| Crystal | Symmetry | Method | Result |
|---|---|---|---|
| RuCaF6 | C2/m | r2SCAN+rVV10 | main component Vzz of the EFG tensor at Ca -3.23 ×10²¹ V/m²; EFG asymmetry parameter η at the Ca site 0.95; Ca quadrupolar coupling magnitude 3.19 MHz; frequency of the uppermost Ca NQR line 0.616 MHz; main component Vzz of the EFG tensor at Ru 21.7 ×10²¹ V/m²; EFG asymmetry parameter η at the Ru site 0.09 |
| PuCaF6 | Fm-3m | r2SCAN meta-GGA | separation of the two highest valence bands in the VBM spin channel 0.28 eV |
| VMgAs2O7 | P2_1/c | HSE06 hybrid DFT | theoretical Eg (direct) 3.66 eV |
| HfNa2Ge2O7 | P-1 | r2SCAN meta-GGA | r2SCAN gap without SOC 4.45 eV |
| ScZr4Ru | C2/m | r2SCAN meta-GGA | average Sc Bader charge 1.34 e; average Zr Bader charge 0.30 e; average Ru Bader charge -2.52 e |
| SnInSmBr6 | P312 | r2SCAN+rVV10 | volume per atom 36.7 Å^3/atom |
| Ga3Co2Eu | Cmcm | r2SCAN+U | mean Eu spin moment together with the spin it induces in its surroundings 7.18 μ_B; mean Co spin moment together with the spin it induces in its surroundings 1.41 μ_B |
| Sr2GaSi3 | Pmm2 | r2SCAN meta-GGA | main component Vzz of the EFG tensor at Ga -0.29 ×10²¹ V/m²; EFG asymmetry parameter η at the Ga site 0.98; Ga quadrupolar coupling magnitude 1.21 MHz; frequency of the uppermost Ga NQR line 0.693 MHz |